Simulation summary

1. scheelite-type barium molybdate(VI), Pb-for-Mo substitution, 1/4 substitution: HSE06 (remark: doubtful) calculated widest gap near the Fermi level 2.731 eV [experiment: undoped BaMoO4 (scheelite, I41/a): optical gap = 4.47 eV (powder, ball-milled 30 min at 850 rpm, crystallite size 27 nm, UV-Vis absorption)]